- intermetallic Ru9Ir7 [No. 156], Pd substitutional on Ru (site 7 of 9), with 11.1% palladium: r²SCAN density of states within about 0.4 eV of the Fermi energy 0.941 states/eV per atom
- NpAs2 (neptunium diarsenide) [No. 129]: OFR2 net magnetic moment μ 0.96 Bohr magnetons per atom
- hafnium bismuth antimonide (Hf4Bi3Sb5) [No. 42]: GGA-PBEsol heat of formation -0.29 eV/atom
- scandium platinum selenide (Sc6PtSe2) [No. 189], (10-10) facet, film 12.9 angstroms in thickness: HSE12s vacuum work function 3.30 eV
- strontium nickel silicide (SrNiSi2) [No. 166]: r²SCAN V/N 18.9 Å^3/atom
- Ba2Cu3O4Br2 [No. 69], Sb substitutional on Cu (site 1 of 2), 1 out of 9: vdW-DF-C09 density of states within about 0.4 eV of the Fermi energy 0.247 states/eV per atom, net spin magnetic moment per cell 0.005 μ_B, largest atomic spin magnetic moment 0.002 μ_B
- intermetallic MgZrZn2 [No. 123]: MACE-MPA-0 (machine-learned potential) modulus of rigidity (Hill average) 37.99 GPa, Young's modulus (Voigt–Reuss–Hill average) 95.61 GPa, elastic stiffness c11 91.80 GPa, elastic stiffness c12 48.32 GPa, elastic stiffness c13 54.42 GPa, elastic stiffness c33 96.77 GPa
- strontium nickel germanide (SrNi2Ge2) [No. 139], (101) facet, film 11.5 angstroms in thickness: HISS (remark: doubtful: it includes the strain energy of another functional's geometry) surface energy per unit area 1.03 J/m²
- MgHg2SSe2 [Cmc21], (100) surface, 12.7 Å film: HSE calculated smallest valence-to-conduction band gap at the same k-point 2.011 eV
- yttrium indium telluride (Y6InTe5) [No. 12], neutral Te vacancy (site 1 of 3), pure-element reservoirs, 36-atom supercell: DFT-LDA (remark: doubtful: it includes the strain energy of another functional's geometry) defect formation enthalpy ΔHf 4.26 eV
- intermetallic Ru4RhAl5(110) surface [No. 123], film 8.4 angstroms in thickness: HSE12s+SOC (remark: doubtful: it includes the strain energy of another functional's geometry) surface energy per unit area 2.52 J/m²
- Y2IrIn [P4/mmm], neutral Y-on-Ir antisite, 32-atom cell, from the pure elements: optB88-vdW (remark: doubtful: it includes the strain energy of another functional's geometry) defect formation enthalpy ΔHf 2.71 eV
- intermetallic V5Ir(100) surface [No. 65], film 8.5 angstroms in thickness: PET-MAD-S 1.6 (machine-learned potential) surface energy per unit area 2.83 J/m²
- ScGe2TaO8 [I-4m2]: GGA-PBEsol (remark: doubtful) orientationally averaged effective hole mass (harmonic average) 2.632 m_0
- intermetallic Cr2Al3 [No. 213]: r2SCAN-L density of states within about 0.4 eV of the Fermi energy 0.771 states/eV per atom
- K16Au4TeCl11 [No. 139]: GGA-PBEsol calculated largest eigenvalue gap in the neighborhood of the Fermi level 2.911 eV, calculated HOMO-LUMO gap 0.000 eV
- Fe5PtPdNi [Pmm2], neutral Ni vacancy, 32-atom cell, from the pure elements: r²SCAN defect formation enthalpy ΔHf 1.69 eV
- Pd20Te7 [R-3], Br substituting for Te (12-fold site), 1 in 14: AM05 density of states within about 0.4 eV of the Fermi energy 0.464 states/eV per atom
- intermetallic MnNi2Zn [No. 139]: WC net magnetic moment μ 1.01 Bohr magnetons per atom
- La2Ni4GeSi3 [No. 115], neutral Ge on the Si site (4-fold site), pure-element reservoirs, 30-atom supercell: GGA-PBEsol defect formation enthalpy ΔHf 0.21 eV
- iron ruthenium phosphide (FeRu3P4) [No. 5]: r²SCAN heat of formation -0.29 eV/atom
- NbAs2 [C2/m], Bi substituting for As (8-fold site), 1 in 24: optB86b-vdW calculated HOMO-LUMO gap 0.000 eV
- barium copper silver oxide (BaCuAgO2) [No. 15]: MACE-MPA-0 (machine-learned potential) heat of formation -1.34 eV/atom
- In2Ga2STe5(010) surface [No. 8], film 6.2 angstroms in thickness: PET-OMat-S (machine-learned potential) (remark: doubtful: the cells may differ in a second way, such as a distortion that only some of them made, so their differences needn't come from the stated change) surface energy per unit area 0.25 J/m²
- Hf2Mn3Fe [R-3m], neutral Mn-on-Fe antisite, 24-atom cell: r²SCAN (remark: doubtful: the average over energy may be far from the value at the Fermi level itself, and can even change the other way) density of states within about 0.4 eV of the Fermi energy 0.821 states/eV per atom
- strontium iridium indium oxide (Sr2IrInO6) [No. 12], neutral Sr vacancy, pure-element reservoirs, 30-atom supercell: MACE-MPA-0 (machine-learned potential) defect formation enthalpy ΔHf 6.34 eV
- InGeS3, Cd substituting for In in a sheet, 1 in 8: r2SCAN+D3(BJ)-ATM substitutional energy 1.37 eV
- calcium zinc cadmium phosphide (Ca2ZnCdP2) [No. 10]: r2SCAN0 calculated electronic band gap 2.20 eV
- intermetallic YAg8(110) surface [No. 139], film 18.6 angstroms in thickness: HSE density of states within about 0.2 eV of the Fermi energy 0.386 states/eV per atom
- Sc4Hf4Bi3As [I4mm]: r²SCAN density of states within about 0.4 eV of the Fermi energy 0.750 states/eV per atom, enthalpy of mixing ΔH_mix from the P4/nmm end members ScHfBi and ScHfAs 30.25 meV per atom
- Zn6S3Se2Te [P3m1], neutral Te-on-Zn antisite (site 4 of 6), 36-atom cell: B1WC calculated largest eigenvalue gap in the neighborhood of the Fermi level 1.349 eV, calculated HOMO-LUMO gap 1.349 eV
- MgZn2O3 [C2221], (110) surface, 12.9 Å film: SOGGA ionization energy 6.00 eV